DFT results

compound; system; functional; remark; shortest Ru-Al bond distance [Å]; longest Ru-Al bond distance [Å]; shortest Ru–Ru bond length [Å]; Ru-Ru bond length (max) [Å]; d(Ru–Hf_ads) [Å]; d(Ru–I_ads) [Å]
bare RuAl(110); "surface Ru atom (bonded to 6 Al and 4 Ru, and to Hf and I of the adsorbate; 0.1 Å above the adsorbate-free surface's top heavy atom; one of 2 alike) beside intact adsorbed HfI4, coverage 1.00 per nm²"; r2SCAN+rVV10; partly dissociated, with a bond stretched by over 18%; 2.57; 2.68; 2.74; 3.14; 2.52; 2.86